First-principles data

| formula | case | method | remark | coadsorption energy E_coads of both reactant molecules (negative = bound) [eV] | net energy change from separated reactants to separated products at the best site located [eV] |
|---|---|---|---|---|---|
| amorphous SiO2 with 1.4 free OH per nm² | etch step (*O)3Si(OH) + HF(g) + HF(g) → (*O)2SiF(OH) + *OH + HF(g) (HF breaking the Si-O back bond, with a second HF as the proton's relay), at the Si that starts bonded to O at 1.62, O at 1.64, O at 1.64 and O at 1.66 Å, whose 1.66 Å bond breaks, 1.45 nm² cell | HSE06-D3(BJ)//r2SCAN+rVV10 | not checked against measurements; one patch of a glass that a learned potential made; one site of one small amorphous model; the surface is metastable, as it has a lower form | -1.22 | -2.21 |